Simulation summary

Na2Mn3RuO8 [P6_3mc, No. 186] / PBE+U / net spin moment: 1.07 μB per atom